crystal	symmetry	system	method	volume [Å³ per atom]
SnCsBr2Cl	Pnma	-	r2SCAN+rVV10	34.5
MnGa4	Im-3m	no spin	r²SCAN	16.9